DFT results

According to one-shot HSE06 on r2SCAN+rVV10 orbitals and geometries, a free-standing (100) film of 6 cation layers cut from rutile (P42/mnm) TiO2 (bare) (remark: not checked against measurements; the k-mesh can miss a band edge) has an energy from the valence band maximum to the vacuum level (average of both surfaces) of 8.58 eV. According to HSE06-D3(BJ)//r2SCAN+rVV10, the etch step (*C)3SiF + HF(g) + H2O(g) → (*C)2SiF2 + *CH + H2O(g) (HF breaking the Si-C back bond, with H2O as the proton's relay) on 4H-SiC(0001) slab whose top-layer Si atoms are each capped with a single H (cell area 0.98 nm²) (remark: r2SCAN+rVV10 missed its lab check on barriers; on the hexagonally stacked one of this polytype's two terraces; the saddle covers only part of the step) has an E(TS) − E(adsorbed reactants) of 3.21 eV, a ΔE‡ measured from the separated reactants of 2.46 eV, an energy barrier for the back reaction from the adsorbed product complex of 1.71 eV and an overall Ea (max. rise from any state to a later one, incl. desorption) of 3.22 eV. At the harmonic transition-state theory on optB88-vdW//rev-vdW-DF2 level, splitting of CCC(CH2)CO* into co-products CH2CCC* and CO* on the (10-15) face of ruthenium (remark: the same calculation in rev-vdW-DF2 missed its lab check on barriers) shows a decadic logarithm of the forward rate coefficient in s⁻¹ at 200 °C of 5.1, a decadic logarithm of the forward rate coefficient in s⁻¹ at 300 °C of 6.7, a decadic logarithm of the forward rate coefficient in s⁻¹ at 400 °C of 7.8 and a log10(k_rev/s⁻¹) at 300 °C, per site at unit coverages of 2.1. At the scalar-relativistic r2SCAN level, an isolated neutral C–P atom pair (lowest-energy state found, ratio of the interatomic potential to the unscreened nuclear repulsion) (remark: not checked against measurements) shows a screening function φ(0.07 Å) of 0.628, a screening function φ(0.1 Å) of 0.532, a screening function φ(0.125 Å) of 0.468, a screening function φ(0.15 Å) of 0.415, a screening function φ(0.2 Å) of 0.337 and a screening function φ(0.25 Å) of 0.276. According to rev-vdW-DF2, dissociation of adsorbed CF2CCHC(CF2)OH into CF2CCHC(CF2)O* and H* on Al-terminated θ-CuAl2(001) has a transition-state O–H bond length for the bond being broken of 1.26 Å, an imaginary frequency of the transition state (magnitude, rigid slab) of 1098 cm⁻¹, a net Bader charge of the adsorbate at the transition state of -3.48 e and a ΔE_ZPE‡ for the forward reaction of -0.18 eV. According to ωB97X-D3(BJ), gaseous tBuCl⁻ (doublet, in loosely held pieces, anion of: tert-butyl chloride) has a minimum C-H distance of 1.104 Å, a shortest C-C distance of 1.499 Å and a minimum C-Cl distance of 3.703 Å. At the r2SCAN-D4//PBE0-D3(BJ) level, the gas-phase reaction WH6 + H2O → WH5(OH) + H2 (remark: not checked against measurements) shows a reaction enthalpy at 298 K of -152.7 kJ/mol. According to optB88-vdW//r2SCAN+rVV10, the reaction [C4H10O2Si]H* + MoCl5 → [C4H10O2Si]MoCl4* + HCl at a full inhibitor layer of butyltrihydroxysilane (bound by Si(nBu)(OH)3 + H* → SiC4H11O2* + H2O; 2.8 per nm²), less one molecule per cell, on amorphous SiO2 with 4.1×10¹⁴ OH/cm² (surface cell area 1.45 nm²) (remark: not checked against measurements; an unconfirmed saddle; one patch of a glass that a learned potential made; the slab has a lower form) has a transition-state energy referenced to the reactants at infinite separation of -0.40 eV and an ETS − EIS, with the adsorbed state as initial state (IS) of 1.14 eV. At the B2GP-PLYP-D3(BJ)//ωB97X-D3(BJ) level, gaseous N2 (name: nitrogen) shows a vertical ionization energy of 15.61 eV and an AIE of 15.57 eV. At the LAK on r2SCAN geometries level, an O atom (bonded to 3 Ga; 2.64 Å from the defect) at interstitial H (charge +1; as a hydroxyl; nearest metals Ga at 2.3 Å, In at 2.5 Å, In at 2.5 Å, Ga at 2.7 Å and Ga at 2.9 Å) in amorphous In-Ga mixed oxide with a molar In-to-Ga ratio of 1:2 (remark: such values missed their lab check; a learned potential made the glass) shows a C_Q(¹⁷O) of 4.76 MHz. According to r²SCAN, Os replacing Hf in monoclinic HfO2 (P2_1/c, #14) (net spin moment: 2 μB for charge +2, 3 μB for charge +1) (remark: a lower electronic state was found; the host also self-traps holes; such energies were too low in their lab check) has a vertical photoionisation energy for hole release from charge state +2 of 2.38 eV. At the transition-state theory on optB88-vdW//r2SCAN+rVV10 level, the reaction MoCl5 → MoCl4* + Cl* at a full inhibitor layer of phenol (bound by phenol → C6H5O* + ½ H2; 2.6 per nm²) on Mo(110) (clean surface) (10 Pa gas pressure, 1.54 nm² cell) (remark: not checked against measurements; each molecule is taken to wait as the bound ion; the adsorbed precursor is ionized, so this holds only at about one per cell; the product can fall back, so it assumes a further step that takes 1 s; with estimated vibrations) shows a log10 of the net turnover frequency in s⁻¹ at 250 °C, neglecting competing reactions of -7.8, a log10 of the net turnover frequency in s⁻¹ at 400 °C, neglecting competing reactions of -9.1 and a log10 of the net turnover frequency in s⁻¹ at 550 °C, neglecting competing reactions of -10.0.